Calculated properties

hydroxylated α-cristobalite SiO₂(101) (single silanols, 4.9 OH/nm²), reaction O-H* + O-AlMe2* → (O)2AlMe* + CH4 (later ligand exchange; following O-H* + AlMe3 → O-AlMe2* + CH4; the grafted Al is bonded to one O and one OH of the surface), 1.63 nm² cell | r2SCAN+rVV10 (remark: not checked against measurements) | ΔE_rxn (to separated products): -0.67 eV | reaction energy at the most stable site found, to the separated products: -0.82 eV | surface reaction energy before desorption of the gaseous product: -0.90 eV | desorption energy of the gas-phase product: 0.23 eV
amorphous InGaZnO4, O atom (bonded to 1 In, 1 Ga and 1 Zn; 2.15 Å from the defect) at interstitial H (charge -1; as a hydroxyl; nearest metals Ga at 2.6 Å, Ga at 2.7 Å, In at 2.9 Å, Ga at 3.0 Å and Ga at 3.4 Å) | r2SCAN (remark: not checked against measurements; a learned potential made the glass; metals trap two of the electrons, and in HSE06 such forms are almost never as stable as charge +1; includes a lasting rearrangement of the glass; without the cell's charged background, about 0.2 eV higher per unit of positive charge; with the core hole its sign may differ) | O 1s BE shift (initial state only) vs. mean O BE of the defect-free film: 0.00 eV | ΔEB(O 1s, initial state) with respect to the same site in the defect-free cell: 0.15 eV
La/H co-substituted polar orthorhombic ZrO₂, La at 6.25% of the cation sublattice and H at 3.12% of the anion sublattice, stress-free, one quasi-random Zr30La2O62H2 cell, uniform polarization reversal through the tetragonal structure | r2SCAN+rVV10 | average anion displacement during polarization switching, measured against the cations: 0.539 Å | average effective charge carried by an anion during switching: -1.90 e
4H-SiC, boron–oxygen defect pair (B_Si–Oᵢ), 4H polytype, charge -1, Cs symmetry, local vibrational mode: the 3rd highest of 5 | PBEsol at r2SCAN's lattice (remark: may lie within the host's longitudinal optical band) | vibrational frequency in the harmonic approximation: 968 cm⁻¹
extra In atom at an interstitial site near the amorphous Al₂O₃/amorphous InGa₃Zn₂O₈ interface, 1.7 Å into the amorphous InGa3Zn2O8 from interface 1, bonded to 5 O at charge +3, bonded to 3 O + 1 Zn at charge +1 | r2SCAN (remark: one site in one model; includes a wider rearrangement of the stack; not converged with the cell's size; the same calculation in HSE06 missed its lab check) | effective correlation energy U_eff at charge state +2: -1.26 eV
one Br atom on unsupported pristine single-layer graphene | HSE06-D3(BJ) on r2SCAN+rVV10 geometries (remark: r2SCAN+rVV10 missed the one such barrier measured; bonds of the sheet break open; the atom probably desorbs more easily than it passes; partly strain, at r2SCAN+rVV10's lattice constant) | energy barrier from its landing spot through the sheet to the opposite side: 15.41 eV
RuAl [Pm-3m], dissolved Ir, rich limits set by the pure elements or spontaneous vacancies, ignoring other compounds | r2SCAN (remark: this method missed its lab check) | Ru-rich equilibrium activation enthalpy of diffusion via V_Ru, with its most stable site as the zero of energy: 4.26 eV | equilibrium Ea for Ru-vacancy-assisted diffusion from the ground-state site, Al-rich: 2.84 eV
third transition state in the aqueous cleavage of the Si-C bond of Si(OH)2F-CH3 (a cluster model of a low-k organosilicate) by NH2O⁻, 3 further explicit waters, etchant at 1 mol/L, associative path; at this point: Si-C breaks and H transfer | B3LYP-D4/C-PCM | distance between the central Si and the leaving C: 2.362 Å | absolute value of the imaginary frequency: 1118 cm⁻¹
the gas-phase reaction Mo(CO)5(PH3) → Mo(CO)5 + PH3 | ωB97M-V//PBE0-D3(BJ) (remark: this method missed its lab check) | ΔG_rxn at 500 K and 1 bar: 63 kJ mol⁻¹ | ΔG_rxn at 700 K and 1 bar: 33 kJ mol⁻¹
HfO₂ [Pca2₁, #29], titanium–hydrogen defect pair (Ti_Hf–Hᵢ), charge +2, spin 1/2, about C1 symmetry, nucleus: O with 3 Hf at 2.01 to 2.20 Å, 4.97 Å from the atom with the most spin | HSE06 (remark: the electron may be partly the host's own) | ¹⁷O isotropic hyperfine coupling constant: -3.48 MHz | ¹⁷O anisotropic HFCC A_aniso (A∥ = A_iso + 2A_aniso): -3.31 MHz | oxygen-17 quadrupole coupling constant (QCC): 1.84 MHz | asymmetry parameter η: 0.39 | spin-up minus spin-down electron count in the atom's Voronoi cell: 0.018 electrons | atomic s spin population ρs (PAW sphere): 0.001 electrons
amorphous In-Ga-Zn oxide (In:Ga:Zn = 4:2:3), nearest metal to an H on metal at interstitial H (charge -1) | LAK ΔSCF on r2SCAN geometries (remark: not checked against measurements; a learned potential made the glass; without the cell's charged background, about 0.2 eV higher per unit of positive charge; some sites include a lasting rearrangement of the glass; most sites probably have a lower form) | Zn 2p core-level shift (CLS) averaged over 8 Zn sites and referenced to the mean Zn binding energy in the defect-free film: -0.03 eV
α-GaN, calcium–zinc defect pair (Ca_Ga–Zn_Ga), charge -1, spin 1/2, about Cs symmetry, nucleus: Ca with 4 N at 2.21 to 2.26 Å, part of the defect, 2.23 Å from the atom with the most spin | PBEsol on HSE06 geometries (remark: the isotropic part lacks core polarization) | isotropic ⁴³Ca hyperfine coupling a: -0.03 MHz | anisotropic ⁴³Ca hyperfine constant b (A∥ = a + 2b): -5.56 MHz
shorted thin-film capacitor of wurtzite-structured Al₀.₆₇Sc₀.₃₃N(0001) with Ti-terminated TiN(111) as top and bottom electrodes, 8 cation planes thick, ordered alloy with zigzag chains of the rarer cation, rock-salt TiN strained to fit the film, abrupt single-domain model, with Pt in place of the metal of the electrode's first plane at its top interface, polarized toward the top interface | r2SCAN+rVV10 (remark: not checked against measurements) | average out-of-plane polar displacement of cations relative to anions in the bulk: 0.50 Å
amorphous 1:4:1 indium-gallium-zinc oxide, O atom (bonded to 3 Ga; 3.68 Å from the defect) at an O vacancy holding two H (charge 0; as two H on metals; the missing O was bonded to 1 In, 1 Ga and 2 Zn; nearest metals Zn at 1.9 Å, Zn at 2.0 Å, In at 2.2 Å, Ga at 2.3 Å and Ga at 3.6 Å) | r2SCAN (remark: such values missed their lab check; a learned potential made the glass; includes a lasting rearrangement of the glass) | ¹⁷O quadrupolar coupling constant C_Q: 3.49 MHz | electric field gradient asymmetry parameter: 0.07
Ge(100)-(2×1), with one H on each dimer atom, N atom (in C8H24N4Ta; bonded to 2 C and Ta; N-C 1.45 Å, N-Ta 1.95 Å) of the adsorbed product of the step Ge-H* + Ta(NMe2)5 → Ge-Ta(NMe2)4* + HNMe2, coverage 0.78 per nm² | r2SCAN ΔSCF on r2SCAN+rVV10 geometries (remark: its lab check passed, but had no case like this; the product may have lower forms; less sure, as electrons probably drifted into a level that the hole pulls down) | N 1s core-level binding energy (CLBE, from the surface's pre-adsorption vacuum level, aligned to one measured peak): 403.63 eV
argutite (GeO₂), aluminum–fluorine defect pair (Al_Ge–F_O), charge 0, atom: F with 1 Al at 1.94 Å, 2 Ge at 2.01 to 2.08 Å and 1 O at 2.40 Å, part of the defect | HSE06 ΔSCF on r2SCAN geometries (remark: such values missed their lab check, which had only other elements) | F 1s binding energy minus that of fluorine substituting for oxygen in charge state +1: -0.40 eV
tetragonal polymorph of HfO₂ (P42/nmc) with 3.12% of its cation sites taken by Ba and 3.12% by W, stress-free, one quasi-random Hf30BaWO64 cell | r2SCAN+rVV10 (remark: the tetragonal cell is distorted, and is tetragonal only on average) | effective coordination number around Ba: 7.9 | mean bond length around Ba: 2.529 Å | effective coordination number around Hf: 6.5 | mean bond length around Hf: 2.132 Å | effective coordination number around W: 4.9 | mean bond length around W: 1.874 Å
Ruddlesden-Popper Ca4Hf3O10, (001) film at 0% biaxial strain, space group P21/c, the ideal Ruddlesden-Popper cell's axes a ≤ b, single domain at 0 K and fixed strain | r2SCAN+rVV10 with PBEsol's Born charges and ε∞ (remark: not checked against measurements; the Ruddlesden-Popper cell can't hold tilts that may lower it) | lowest principal static dielectric constant: 19.9 | second-largest eigenvalue of the total (electronic + ionic) dielectric tensor: 23.2 | highest principal value of the static permittivity tensor: 23.7
elementary step CH₃CH₂I* → C₂H₅* + I* on CH₂CHCH₂-covered Ir(111) with 2.9 preadsorbed CH₂CHCH₂ per nm², 1.03 nm² cell | harmonic transition-state theory on RPBE//rev-vdW-DF2 (remark: the program warned about an electronic state; the layer rearranges into a higher form than its reference, and a lower one may exist; the reactant is unbound in this method, so this means little) | log10 of the rate constant of the forward reaction in s⁻¹ at 200 °C: 6.5 | log10 of the rate constant of the forward reaction in s⁻¹ at 300 °C: 7.7 | log10 of the rate constant of the forward reaction in s⁻¹ at 400 °C: 8.5
Pbca-type antipolar HfO₂ with a cation-site La fraction of 12.5% and a compensating O-site vacancy fraction of 3.12%, dopants filled successively into adjacent cation planes normal to the polar-phase c axis, stress-free, Hf28La4O62 cell | PBEsol (remark: not checked against measurements) | short lattice constant of the pseudocubic cell: 5.076 Å | intermediate pseudocubic lattice constant: 5.137 Å | longest edge of the pseudocubic cell: 5.237 Å
gaseous HOF, name: hypofluorous acid | G0W0@ωB97X-D3(BJ)//ωB97X-D3(BJ) (remark: not checked against measurements) | binding energy of occupied level 6 counted down from the HOMO, degenerate levels counted once: 31.6 eV | binding energy of occupied level 7 counted down from the HOMO, degenerate levels counted once: 39.7 eV
the aqueous cleavage of the Si-Si bond of Si(OH)3-Si(SiH3)(GeH3)2 (a cluster model of SiGe) by OH⁻, 3 further explicit waters, etchant at 1 mol/L, associative path | ωB97M-V/SMD//B3LYP-D4 (remark: this method missed its lab check) | complexation free energy at 25 °C (reactant complex minus separated reactants): -19.0 kJ mol⁻¹ | Gibbs energy of activation for TS1 measured from the separated reactants (Si-O formation and H transfer, 25 °C): 33.9 kJ mol⁻¹ | Gibbs free energy of the first intermediate (adduct) relative to the separated reactants at 25 °C: 6.0 kJ mol⁻¹ | G(INT2) − G(separated reactants) at 25 °C (bond broken, new group on the center): -56.1 kJ mol⁻¹ | ΔG(TS3, H transfer) vs. separated reactants at 25 °C: -28.9 kJ mol⁻¹ | Gibbs free energy change from the separated reactants to the product complex at 25 °C: -108.2 kJ mol⁻¹
glassy phosphosilicate network of composition Si₃₂P₄O₇₄ with 0.125 P atoms per Si, reaction P-O + HBr → P-Br + H-O of one molecule with one P-O bond, at one 1.6 Å bond picked for a low transition state, with the attacked P bonded to 4 O, and the leaving O to 2 P at an angle of 133° to the bond | PBE0-D3(BJ) on r2SCAN+rVV10 geometries (remark: not checked against measurements; the glass is a bond-switching model) | energy of the molecular precursor state relative to the gas-phase molecule plus the empty glass: -0.04 eV
Zn diffusion along the Cu(111)/N-terminated TiN(111) coincidence interface, matched at 4:3 surface cells, rotated by 30°, TiN strained by -2.4% and -2.4% | PBEsol (remark: the same calculation in r2SCAN missed its lab check; an idealized interface) | E_seg relative to the most stable bulk Cu site (negative = bound): -0.01 eV
clean ZrN(100), ordered monolayer of the thiol C18H38S (R-SH → RS* + ½ H2, R = octadecyl), 3.18 molecules per nm², 1 per cell | optB88-vdW on rev-vdW-DF2 geometries (remark: this kind of calculation missed its lab check; such changes were mostly too negative; noisy by about 0.05 eV) | coating-induced work function change: 0.88 eV
beta-Si3N4 [P63/m], C on N's site next to interstitial H, on the N site with 3 Si neighbours at a mean 1.74 Å, net spin 1 μB at charge -1 and 0 μB at charge -2, in a metastable form at charge -1 | r2SCAN (remark: one charge is never the lowest (negative U); the pair isn't bound at some charges) | mass-weighted atomic displacement between the relaxed -1 and -2 charge states: 1.58 amu^½ Å | peak atomic displacement for the -1/-2 charge-state pair: 1.00 Å
pristine InAs(110) surface, etch step (*As)2(*AsH)InBr → the surface without it + InBr(g) (InBr leaving; once the site has reacted with 1 HBr), 1.57 nm² cell | r2SCAN+rVV10 (remark: not checked against measurements) | net reaction energy after product desorption: 2.71 eV
rock-salt MgO, boron–titanium defect pair (B_Mg–Ti_Mg), charge 0, spin 3/2, about C1 symmetry, nucleus: Ti with 6 O at 2.08 to 2.26 Å, part of the defect and with the most spin | DD-PBE0 on HSE06 geometries (remark: not checked against measurements; a state with opposed spins is lower; the ground state is unsure) | nuclear quadrupole coupling constant CQ of ⁴⁷Ti: -25.3 MHz
perovskite-type SrHfO₃ with 1 W on the Hf sublattice and 1 vacancy on the Sr sublattice per 8 formula units, lowest arrangement found, stress-free, space group P1 | r2SCAN+rVV10 (remark: not checked against measurements) | effective number of nearest neighbors around Hf: 5.9 | maximum Hf displacement from the ideal position: 0.09 Å | mean bond distance around W: 1.930 Å | shortest W–ligand distance: 1.904 Å | effective number of nearest neighbors around W: 6 | maximum W displacement from the ideal position: 0.03 Å
MgZnSe₂ [P4̄m2, #115], boron in an interstitial position (Bᵢ), an ordered alloy | r2SCAN+rVV10 (remark: the spin is unsure; a lower state may be missing) | unpaired-electron count n_unp at a net charge of +3: 0.0 | unpaired-electron count n_unp at a net charge of +1: 0.0 | unpaired-electron count n_unp at a net charge of 0: 1 | unpaired-electron count n_unp at a net charge of -1: 0.0 | on-site magnetic moment of B in the 0 charge state, integrated over the PAW sphere: 0.20 Bohr magnetons
clean Ru(0001) surface, Cl atom (bonded to Si) of intact adsorbed SiMeCl3, coverage 0.99 per nm² | r2SCAN ΔSCF on r2SCAN+rVV10 geometries (remark: not checked against measurements; at best metastable, as a reacted form is lower; the hole is probably overscreened in this small cell; a charge-transfer final state, so the main line may lie higher) | core-level Cl 2p3/2 binding-energy shift (relative to Cl bonded to Si in gaseous SiMeCl3, after adding the adsorbate-free surface's work function): -0.50 eV | final-state (screening) part of the Cl 2p3/2 shift (relative to Cl bonded to Si in gaseous SiMeCl3, after adding the adsorbate-free surface's work function): -1.79 eV
CHOH* → COH* + H* on the Al-terminated D0₂₃ ZrAl₃(110) surface | RPBE//rev-vdW-DF2 (remark: not checked against measurements) | energy of reaction with all species adsorbed separately: 0.75 eV